[harmonic transition-state theory on rev-vdW-DF2] HCOOH* → HCOO* + H* step on the (10-15) facet of Ru precovered with 1.2 DMBD per nm², 1.69 nm² cell, dmbd: 2,3-dimethylbutadiene (remark: this method missed its lab check on clean surfaces' barriers): log10 of the site-normalized backward rate constant in s⁻¹ at unit coverages, 300 °C = -1.2
[harmonic transition-state theory on RPBE//rev-vdW-DF2] the reaction Co(EtCp)* → Co(cyclo[C(CHCH3)CHCHCHCH])* + H* on Co/Si-terminated CoSi2(110) (remark: the surface itself rearranges): log10 of the site-normalized backward rate constant in s⁻¹ at unit coverages, 300 °C = 8.8
[harmonic transition-state theory on r2SCAN+rVV10//rev-vdW-DF2] reaction MoO(acac)2(OH)* + H* → MoO(acac)2* + H2O* on Mo(111), acac: acetylacetonate (remark: the same calculation in rev-vdW-DF2 missed its lab check on barriers; the barrier may be far too high, as the path may not begin at the reactant's lowest pose; only an estimate, as no saddle converged): log10 of the site-normalized backward rate constant in s⁻¹ at unit coverages, 300 °C = -2.1
[harmonic transition-state theory on RPBE//rev-vdW-DF2] Al(CH3)3* + RuF5* → Al(CH3)3F* + RuF4* on RuAl(110) (Al/Ru termination) (remark: a bond is so stretched that an adsorbate may be little more than its pieces; only an estimate, as no saddle converged): log10 of the site-normalized backward rate constant in s⁻¹ at unit coverages, 300 °C = -4.1
[harmonic transition-state theory on r2SCAN+rVV10//rev-vdW-DF2] Langmuir–Hinshelwood step SiH4* + Br* → SiH3* + HBr* on the Si-terminated (10-11) plane of hexagonal-phase MoSi2 (remark: the same calculation in rev-vdW-DF2 missed its lab check on barriers): log10 of the site-normalized backward rate constant in s⁻¹ at unit coverages, 300 °C = 1.4
[harmonic transition-state theory on rev-vdW-DF2] reaction Si3H8* → SiH3SiH2* + SiH3* on Co/Si-terminated CoSi(100) precovered with 1.9 (EtCp) per nm², 1.56 nm² surface supercell (remark: this method missed its lab check on clean surfaces' barriers): log10 of the site-normalized backward rate constant in s⁻¹ at unit coverages, 300 °C = 0.0, log10 of the unblocked reaction probability per gas-surface encounter at 300 °C (no blocking by the layer) = 0.0
[harmonic transition-state theory on r2SCAN+rVV10//rev-vdW-DF2] reaction Rh(C2H4)2(Cp)* → Rh(C2H4)(Cp)* + C2H4* on Rh(111) (remark: the same calculation in rev-vdW-DF2 missed its lab check on barriers; an adsorbate's ring lies on the surface, and has nearly left its metal; a lower path, on which other bonds change too, may exist; the slab's lower magnetic state isn't used): log10 of the site-normalized backward rate constant in s⁻¹ at unit coverages, 300 °C = -16.8
[harmonic transition-state theory on RPBE//rev-vdW-DF2] the reaction CH3CH2OH* → CH2CH2OH* + H* on Ir(111) precovered with 1.9 hfac per nm², 1.61 nm² cell, hfac: hexafluoroacetylacetonate: log10 of the site-normalized backward rate constant in s⁻¹ at unit coverages, 300 °C = 11.4
[harmonic transition-state theory on optB88-vdW//rev-vdW-DF2] surface reaction AlH(CH3)2Cl(ads) + NiCl(ads) → Al(CH3)2Cl(ads) + NiHCl(ads) on Al-terminated NiAl(100) (remark: the same calculation in rev-vdW-DF2 missed its lab check on barriers; further bonds break past the saddle): log10 of the site-normalized backward rate constant in s⁻¹ at unit coverages, 300 °C = 5.4
[harmonic transition-state theory on r2SCAN+rVV10//rev-vdW-DF2] the reaction SiH3CH3* → CH3* + SiH3* on Si-terminated Mo3Si(110) precovered with 5.9 I per nm², 1.35 nm² cell (remark: the same calculation in rev-vdW-DF2 missed its lab check on clean surfaces' barriers; an adsorbed state may be short-lived; the layer rearranges into a higher form than its reference, and a lower one may exist): log10 of the site-normalized backward rate constant in s⁻¹ at unit coverages, 300 °C = 10.3